DFT results

When Ti on La's site in hexagonal La2O3 (P-3m1) (in its lowest form at each charge) is calculated with hybrid DFT (HSE06) (remark: the supercell may bias an open shell's anisotropy; not checked against measurements), the ΔEf (q = +2, EF = E_VBM) at a hydrostatic volume change ΔV/V0 = -1.5% is 22 meV, the ΔEf (q = +2, EF = E_VBM) at a hydrostatic volume change ΔV/V0 = +1.5% is -38 meV, the change in defect formation energy at -2% biaxial strain in the (001) plane for charge state +2, with the Fermi level at the VBM is -236 meV, the change in defect formation energy at +2% biaxial strain in the (001) plane for charge state +2, with the Fermi level at the VBM is 314 meV, the strain-induced shift in formation energy for the lowest-energy defect orientation, uniaxial stress along [100], -1% strain, q = +2, EF = E_VBM is 30 meV and the strain-induced shift in formation energy for the lowest-energy defect orientation, uniaxial stress along [100], +1% strain, q = +2, EF = E_VBM is 18 meV. We ran hybrid DFT (HSE06) on the complex formed by a P substitutional on Si and a B substitutional on C in 3C-carborundum (F-43m, #216) (most stable geometry for each charge state) (remark: not checked against measurements) and found that its ΔE^f (q = 0, hydrostatic, ΔV/V0 = -1.5%) is 52 meV, its ΔE^f (q = 0, hydrostatic, ΔV/V0 = +1.5%) is -52 meV, its change in defect formation energy at -2% biaxial strain in the (001) plane, most favorable orientation, charge state 0 is 92 meV, its change in defect formation energy at +2% biaxial strain in the (001) plane, most favorable orientation, charge state 0 is -90 meV, its change in defect formation energy at -1% strain under uniaxial stress along [110] for charge state 0, most favorable orientation is 23 meV and its change in defect formation energy at +1% strain under uniaxial stress along [110] for charge state 0, most favorable orientation is -25 meV. When a Sb substitutional on Co in B20 cobalt monosilicide (P2_13, #198) is calculated with DFT (PBEsol) (remark: not checked against measurements), the hydrostatic strain-induced shift in formation energy at ΔV/V = -1.5% is 367 meV, the hydrostatic strain-induced shift in formation energy at ΔV/V = +1.5% is -356 meV, the strain-induced change in formation energy, (001) biaxial strain of -2% is 591 meV, the strain-induced change in formation energy, (001) biaxial strain of +2% is -578 meV, the formation energy change ΔE_form (uniaxial stress ∥ [100], -1% strain) is 105 meV and the formation energy change ΔE_form (uniaxial stress ∥ [100], +1% strain) is -106 meV. We ran hybrid DFT (HSE06) on the complex formed by a Ti substitutional on Ga and a N substitutional on O in monoclinic gallium sesquioxide (most stable geometry for each charge state) (remark: the pair may not be bound; the supercell may bias an open shell's anisotropy; not checked against measurements) and found that its ΔEf (q = +1, EF = E_VBM) at a hydrostatic volume change ΔV/V0 = -1.5% is 58 meV, its ΔEf (q = +1, EF = E_VBM) at a hydrostatic volume change ΔV/V0 = +1.5% is -57 meV, its change in defect formation energy at -2% biaxial strain in the (001) plane for charge state +1, with the Fermi level at the VBM is 164 meV, its change in defect formation energy at +2% biaxial strain in the (001) plane for charge state +1, with the Fermi level at the VBM is -69 meV, its formation energy change ΔE_form at the VBM for defect charge +1 (uniaxial stress ∥ [100], -1% strain) is 28 meV and its formation energy change ΔE_form at the VBM for defect charge +1 (uniaxial stress ∥ [100], +1% strain) is -25 meV.